formula	symmetry	functional	volume per atom [A^3/atom]
cesium oxide Cs$_3$O	P6$_3$/mcm, hexagonal	r²SCAN+D3	61.8
Ca$_9$Sb$_2$(BO$_3$)$_3$As	P6$_3$/mcm, hexagonal	r2SCAN	17.8
RbMg$_6$AlGe$_3$O$_{13}$(OH)F	P-1, triclinic	r2SCAN	12.2
Cu2Mg5Zn10Te16	I-42m	r2SCAN	29.1
AgAu$_2$ScGa$_2$O$_6$	C2/m, monoclinic	r2SCAN	12.6
Tc-Co compound Tc$_3$Co	Pmmn, orthorhombic	r2SCAN	13.4
calcium palladium oxide CaPdO$_3$	P2$_1$/m, monoclinic	r2SCAN	11.3
nickel beryllium silicide Ni$_5$Be$_4$Si$_2$	Immm, orthorhombic	LDA	9.5